At the r2SCAN on r2SCAN+rVV10 geometries level, a C atom (bonded to 3 H and Si; one of 2 alike) of intact adsorbed SiMe2(NMe2)2 on clean anatase TiO₂(101) (surface coverage 0.86 nm⁻²) shows a Bader charge of C (ground state) of -0.73 e, a Bader charge of C (with the core hole, counting its charge) of -1.41 e, an adsorbate's gain of Bader electrons with the core hole (which overstates the charge transfer) of 0.10 and a range of the initial-state C 1s shifts over the like atoms (highest less lowest) of 0.29 eV.

According to ωB97M-V/SMD//B3LYP-D4, the fourth intermediate in the aqueous cleavage of the Ti-N bond of Ti(NH2)3-NHTi(NH2)3 (a cluster model of a nitrogen-rich nitride of Ti) by HO2⁻ (keeping its O-O bond) (3 further explicit waters, etchant at 1 mol/L, a path on which the metal first binds the new group; at this point: with the bond whole and a new group other than water on the metal) has a Ti-N Wiberg bond order (bond to the leaving group) of 0.43, an intrinsic atomic orbital charge on the central Ti of 1.27 e and an intrinsic atomic orbital charge on the leaving N of -0.93 e.

At the PBE0-D3(BJ)//ωB97X-D3(BJ) level, gaseous Ir(CH3N(CH3)NH)Cl2 (remark: strong spin-orbit coupling is left out) shows an energy of the triplet relative to the singlet of 10.6 kJ/mol.

According to DD-RSH-CAM, Pd at an interstitial site (Pdᵢ) in zircon-type hafnium orthosilicate (remark: a lower state may be missing; less sure for a partly filled d or f shell; this method missed its lab check) has a transition level above valence band (+1/0) of 4.89 eV, a transition level below conduction band (+1/0) of 4.01 eV, a transition level above valence band (0/-2) of 6.89 eV and a transition level below conduction band (0/-2) of 2.01 eV.

According to PBEsol, In migration along the Σ5 (210)[001] symmetric tilt grain boundary in fcc Rh (remark: the same calculation in r2SCAN missed its lab check) has an activation energy including any defect formation (along [001]) of 2.45 eV, an activation energy including any defect formation (along [1-20]) of 2.80 eV, an activation energy in the easiest direction minus the bulk's of -1.31 eV and an activation energy in the easiest direction minus the bulk's, plus the segregation energy of -2.15 eV.

At the LAK with a full core hole on r2SCAN geometries level, an O atom (neighbours Ga at 1.81 Å (which has 4 O), Ga at 2.00 Å (5 O), In at 2.19 Å (6 O)) in amorphous In-Ga-O with In:Ga = 2:1 (sample 1, generated by quenching, no defect introduced, smeared by 1 eV, energy axis anchored to the peak position measured for ZnO) (remark: not checked against measurements; a learned potential made the glass) shows a peak cross-section of the O K-edge absorption (1st of 2 peaks) of 1.16 Mb and a peak cross-section of the O K-edge absorption (2nd of 2 peaks) of 0.65 Mb.

According to HSE06 (partly with r2SCAN force constants) + T-matrix, Mg-site Zr (ZrMg) in MgO (magnesia) (charge state +2) (remark: not checked against measurements; the defect's scattering is probably a little low; a charged defect's resonance can depend on the cell's size) has a lowest resonant phonon-scattering frequency (sharp or broad, from the scattering phase shifts) of 5.5 THz.

According to r2SCAN+rVV10//rev-vdW-DF2, the reaction SiOC(CH3)(CHC(CH3)(O))* → acac* + Si* on Sc/Si-terminated ScSi(010) (axes c < a < b) (acac: acetylacetonate) (remark: the same calculation in rev-vdW-DF2 missed its lab check) has an activation barrier from the adsorbed reactant of 0.22 eV.

At the r2SCAN+rVV10 level, an MFM capacitor at V = 0 (film: Pca21 ZrO₂ (111), both electrodes: Ru (0001)) (6 cation planes thick, hcp Ru strained to fit the film, abrupt single-domain model, polarization counted from cubic fluorite, with 1/2 O removed and 1/2 N added for each outermost cation at its top interface, polarized toward the top interface, at the interface that the polarization points away from) (remark: not checked against measurements) shows an areal density of contacts from the film's O to the electrode's Ru of 10.9 per nm², a shortest length of contacts from the film's O to the electrode's Ru of 1.98 Å, a mean length of contacts from the film's O to the electrode's Ru of 2.18 Å, an areal density of contacts from the film's Zr to the electrode's Ru of 32.8 per nm², a shortest length of contacts from the film's Zr to the electrode's Ru of 2.92 Å and a mean length of contacts from the film's Zr to the electrode's Ru of 3.42 Å.

According to r2SCAN, the nearest metal to an H on metal at an O vacancy holding two H (charge +2) in non-crystalline Ga₂O₃ (remark: such values missed their lab check; a learned potential made the glass) has a size of the quadrupole coupling C_Q of ⁷¹Ga (mean over 8 sites where that is Ga) of 16.3 MHz, a size of the quadrupole coupling C_Q of ⁷¹Ga (lowest of 8 sites where that is Ga) of 10.8 MHz, a size of the quadrupole coupling C_Q of ⁷¹Ga (highest of 8 sites where that is Ga) of 27.8 MHz, a scatter (1σ) of the size of the quadrupole coupling C_Q of ⁷¹Ga (over 8 sites where that is Ga) of 5.8 MHz, a size of the quadrupole coupling C_Q of ⁷¹Ga (mean over the 4 sites where it's bonded to 3 O and 1 H) of 18.9 MHz and a size of the quadrupole coupling C_Q of ⁷¹Ga (mean over the 4 sites where it's bonded to 4 O and 1 H) of 13.7 MHz.

At the HSE06 level, Bi-site Co (CoBi) in BiSbTe₃ (P2/m) (chemically ordered alloy) (remark: an unsure finite-size correction; spin-orbit coupling matters here, and is left out; less sure for a partly filled d or f shell; a charge may not be stable; this method missed its lab check) shows a transition level above valence band (-1/-2) of 0.63 eV and a transition level below conduction band (-1/-2) of 0.01 eV.

At the r2SCAN level, Zr-site Na (NaZr) in ordered Hf₀.₅Zr₀.₅O₂ (P2₁) (chemically ordered alloy) shows a unpaired electrons (charge +1) of 0.0.

At the r2SCAN level, AlAs (aluminum arsenide) (F-43m) ((100) biaxial tension, equal in-plane strains, zero out-of-plane normal stress) shows a distance between the Al-As neighbours that the load stretches most (at 22% biaxial strain) of 2.661 Å and a distance between the Al-As neighbours that the load stretches most (at 24% biaxial strain) of 2.671 Å.

At the optB88-vdW//rev-vdW-DF2 level, the reaction Co(CO)3(NO)* → Co(CO)2(NO)* + CO* on Co/Si-terminated CoSi(100) precovered with 6.8 Cl per nm² (1.17 nm² cell) (remark: the same calculation in rev-vdW-DF2 missed its lab check on clean surfaces' barriers; the surface itself rearranges; the layer rearranges into a higher form than its reference, and a lower one may exist) shows an energy of the transition state relative to the gas-phase reactant of -0.28 eV.

According to r2SCAN+rVV10, a free-standing (110) film of 4 cation layers cut from rutile (P42/mnm) GeO2 (2×1 cell, with 2 HCl taken up on each face per 36 Å² cell) (remark: not checked against measurements) has a mean cation Bader charge in cation layer 1 (counted from the surface, mean of both faces) of 2.53 e and a mean cation Bader charge in cation layer 2 (counted from the surface, mean of both faces) of 2.59 e.

According to LAK on r2SCAN geometries, an O atom (bonded to 3 In and 1 Zn; 2.83 Å from the defect) at an O vacancy holding one H (charge +1; as H on metal; the missing O was bonded to 3 In and 1 Ga; nearest metals Ga at 1.8 Å, In at 2.2 Å, In at 2.5 Å, In at 2.8 Å and In at 3.6 Å) in amorphous In-Ga-Zn oxide (In:Ga:Zn = 10:1:1) (remark: such values missed their lab check; a learned potential made the glass; the structure isn't a minimum in HSE06) has a quadrupole coupling C_Q of ¹⁷O of 3.30 MHz.